dissociation of adsorbed HCOOH into adsorbed CHOH and O on Ru(10-15) with 1.8 preadsorbed ethylbenzene molecules per nm², 1.69 nm² cell, PhEt: ethylbenzene / RPBE//rev-vdW-DF2 (remark: the clean surface was searched harder than the layer; the clean surface's cell may differ in width) / energy of the transition state less that on the clean surface, both relative to the gas: 0.25 eV
HCOOH(ads) → COOH(ads) + H(ads) on acetylacetonate-covered Ir(111) (1.9 ligands/nm²), 1.61 nm² cell, acac: acetylacetonate / rev-vdW-DF2 (remark: this method missed its lab check on clean surfaces' barriers; the clean surface's cell may differ in width) / energy of the transition state less that on the clean surface, both relative to the gas: -0.20 eV